Calculated properties

DFT-PBEsol gives Sc8Ru2ZnHg (I4/mmm) a spin polarization around the Fermi energy of 8.51 % and a maximum atom-resolved spin moment of 0.171 μB.

WC gives cubic CaVO3 (on the lattice of SrVO3) (remark: doubtful: the k-mesh, or the interpolation on it, may be too coarse) a spin polarization around the Fermi energy of 13.75 % and a maximum atom-resolved spin moment of 0.271 μB.

DFT-r2SCAN gives vanadium monoselenide (VSe) (P63/mmc) (remark: not the ground state) a spin polarization around the Fermi energy of 36.02 % and a maximum atom-resolved spin moment of 2.716 μB.

LDA (VWN) predicts that Ta3MnFe2 (P4/mmm) has a spin polarization around the Fermi energy of 60.08 %.